ordered Sn0.375Ge0.375Si0.25 [No. 156]
functional: DFT-PBEsol
volume: 26 A^3/atom